DFT results

compound	case	theory	remark	result
amorphous oxide with a metal composition of In:Ga:Zn = 1:3:2	Zn atom (bonded to 4 O and 1 H; to 5 O without the defect; 2.11 Å from the defect) at an O vacancy with one H 2.5 Å away (charge -1; as H on metal; the missing O was bonded to 2 In, 1 Ga and 1 Zn; the metals nearest to the vacant site are In at 1.8 Å, In at 1.9 Å, Ga at 2.3 Å, Zn at 2.5 Å and Zn at 3.7 Å)	HSE06 on r²SCAN geometries	such values missed their lab check; a learned potential made the glass; metals trap two of the electrons, and in HSE06 such forms are almost never as stable as charge +1	quadrupole coupling C_Q of ⁶⁷Zn 12.1 MHz
amorphous In-Zn-O with In:Zn = 1:5	Zn atom (bonded to 5 O; 3.33 Å from the defect) at two interstitial H from a split H2 (charge 0; as one H on metal and a hydroxyl; the metals nearest to either H are Zn at 1.7 Å, Zn at 1.7 Å, Zn at 2.3 Å, Zn at 2.4 Å and Zn at 2.6 Å)	LAK on r²SCAN geometries	such values missed their lab check; a learned potential made the glass	quadrupole coupling C_Q of ⁶⁷Zn 26.3 MHz
amorphous In-Zn-O with In:Zn = 5:1	Zn atom (bonded to 5 O; to 4 O without the defect; 2.25 Å from the defect) at an O vacancy (charge +2; the missing O was bonded to 2 In and 1 Zn; nearest metals Zn at 2.3 Å, In at 2.3 Å, In at 2.5 Å, Zn at 3.0 Å and Zn at 3.1 Å)	LAK on r²SCAN geometries	such values missed their lab check; a learned potential made the glass	quadrupole coupling C_Q of ⁶⁷Zn 28.2 MHz
amorphous Ga-Zn-O with Ga:Zn = 1:5	Zn atom (bonded to 4 O; 3.43 Å from the defect) at an O vacancy holding one H (charge +1; as H on metal; the missing O was bonded to 4 Zn; nearest metals Zn at 1.8 Å, Zn at 1.9 Å, Zn at 2.6 Å, Zn at 2.7 Å and Zn at 3.1 Å)	HSE06 on r²SCAN geometries	such values missed their lab check; a learned potential made the glass	quadrupole coupling C_Q of ⁶⁷Zn -13.1 MHz
amorphous oxide with a metal composition of In:Ga:Zn = 2:1:2	Zn atom (bonded to 4 O; 3.40 Å from the defect) at an O vacancy holding one H (charge +1; as H on metal; the missing O was bonded to 2 In and 1 Ga; nearest metals In at 2.0 Å, Ga at 2.0 Å, In at 2.1 Å, Ga at 3.2 Å and Zn at 3.6 Å)	HSE06 on r²SCAN geometries	such values missed their lab check; a learned potential made the glass; includes a lasting rearrangement of the glass	quadrupole coupling C_Q of ⁶⁷Zn -21.0 MHz
amorphous In-Zn oxide (In:Zn = 1:2)	Zn atom (bonded to 5 O; to 4 O without the defect; 3.99 Å from the defect) at an O vacancy with one H 2.9 Å away (charge -1; as H on metal; the missing O was bonded to 1 In and 3 Zn; the metals nearest to the vacant site are Zn at 1.5 Å, Zn at 1.6 Å, Zn at 1.9 Å, In at 2.7 Å and In at 2.9 Å)	LAK on r²SCAN geometries	such values missed their lab check; a learned potential made the glass; metals trap two of the electrons, and in HSE06 such forms are almost never as stable as charge +1	quadrupole coupling C_Q of ⁶⁷Zn -21.5 MHz
amorphous In-Zn-O with In:Zn = 1:3	Zn atom (bonded to 4 O at 1.97 to 2.03 Å), defect-free, melt-quenched sample 6	r2SCAN	such values missed their lab check; a learned potential made the glass	quadrupole coupling C_Q of ⁶⁷Zn 15.3 MHz; field-gradient asymmetry η 0.71
amorphous Ga-Zn-O with Ga:Zn = 1:2	Zn atom (bonded to 4 O; 3.51 Å from the defect) at an O vacancy with one H 3.8 Å away (charge -1; as H on metal; the missing O was bonded to 2 Ga and 1 Zn; the metals nearest to the vacant site are Zn at 1.7 Å, Ga at 1.8 Å, Zn at 2.1 Å, Zn at 2.4 Å and Zn at 2.8 Å)	HSE06 on r²SCAN geometries	such values missed their lab check; a learned potential made the glass; metals trap two of the electrons, and in HSE06 such forms are almost never as stable as charge +1	quadrupole coupling C_Q of ⁶⁷Zn -24.4 MHz